Calculations on Cs2SiCl2F4 in I4/mmm, no. 139 (+1% biaxial strain in the (110) plane, other dimensions held) with vdW-DF-C09 yield a CBM effective mass of 0.57 m₀.
Calculations on Zn3Ga2O6 in R3m (+1.5% shear strain between [11-20] and [1-100]) with LDA yield a CBM effective mass of 0.16 m₀.
Calculations on GeSi6C7 in R3m, no. 160 (-0.5% uniaxial strain along [11-20]) with GFN1-xTB (tight binding) (remark: doubtful) yield a CBM effective mass of 0.52 m₀.
With LDA, we obtain for SiGe2N4 in P21/m, no. 11 (+2% biaxial strain in the (010) plane) a CBM effective mass of 0.35 m₀.
With RPBE, we obtain for AlGaIn2O6 in R3, no. 146 a CBM effective mass of 0.23 m₀.
Calculations on BiNaO3 in R3c, no. 161 with r2SCAN yield a CBM effective mass of 0.66 m₀.
With r2SCAN, we obtain for K2HF in P4/mmm, no. 123 (+1% biaxial strain in the (110) plane) a CBM effective mass of 0.75 m₀.
Calculations on ZnMgSiGeO6 in R3, no. 146 with PBEsol yield a CBM effective mass of 0.31 m₀.
Calculations on AlGaScN3 in I4mm, no. 107 (-1% biaxial strain in the (001) plane) with LDA (remark: doubtful) yield a CBM effective mass of 0.21 m₀.
Calculations on ordered In0.5Ga0.5S in R3m, no. 160 with LDA yield a CBM effective mass of 0.13 m₀.
With r²SCAN+D4, we obtain for AlInO3 in R3c, no. 161 a CBM effective mass of 0.30 m₀.
Calculations on Ba2AlTaO6 in P4/mmm (on the lattice of Sr2AlTaO6) with PBE (remark: doubtful) yield a CBM effective mass of 0.41 m₀.